## trigonal Pb2Bi2S5 [P-3m1]
r²SCAN + spin-orbit coupling results
energy separation of the spin-split valence bands: 0.00 meV
valence-band spin-splitting coefficient α: 0.00 eV Å
spin-orbit-induced spin splitting in the conduction band: 0.00 meV
conduction-band spin-splitting constant α: 0.00 eV Å

## orthorhombic HgZn2S3 [Fdd2]
r²SCAN + spin-orbit coupling results
energy separation of the spin-split valence bands: 0.00 meV
valence-band spin-splitting coefficient α: 0.13 eV Å
spin-orbit-induced spin splitting in the conduction band: 0.00 meV

## monoclinic Tl4SiSe4 [C2/c]
r²SCAN + spin-orbit coupling results
energy separation of the spin-split valence bands: 0.00 meV
valence-band spin-splitting coefficient α: 0.00 eV Å
spin-orbit-induced spin splitting in the conduction band: 0.00 meV
conduction-band spin-splitting constant α: 0.00 eV Å

## Li4P2O7 [P21/c]
r²SCAN + spin-orbit coupling results
energy separation of the spin-split valence bands: 0.00 meV
valence-band spin-splitting coefficient α: 0.00 eV Å
spin-orbit-induced spin splitting in the conduction band: 0.00 meV
conduction-band spin-splitting constant α: 0.00 eV Å

## Ca(N2H4)2(BH4)2 [C2/m]
r²SCAN + spin-orbit coupling results
energy separation of the spin-split valence bands: 0.00 meV
valence-band spin-splitting coefficient α: 0.00 eV Å
spin-orbit-induced spin splitting in the conduction band: 0.00 meV
conduction-band spin-splitting constant α: 0.00 eV Å

## orthorhombic RbTlMgF6 [Imma]
r²SCAN + spin-orbit coupling results
energy separation of the spin-split valence bands: 0.00 meV
valence-band spin-splitting coefficient α: 0.00 eV Å
spin-orbit-induced spin splitting in the conduction band: 0.00 meV
conduction-band spin-splitting constant α: 0.00 eV Å

## Cs2KAlP2 [Ibam]
r²SCAN + spin-orbit coupling results
energy separation of the spin-split valence bands: 0.00 meV
valence-band spin-splitting coefficient α: 0.00 eV Å
spin-orbit-induced spin splitting in the conduction band: 0.00 meV
conduction-band spin-splitting constant α: 0.00 eV Å

## orthorhombic CsOsO3N [Pnma]
r²SCAN + spin-orbit coupling results
energy separation of the spin-split valence bands: 0.00 meV
valence-band spin-splitting coefficient α: 0.00 eV Å
spin-orbit-induced spin splitting in the conduction band: 0.00 meV
conduction-band spin-splitting constant α: 0.00 eV Å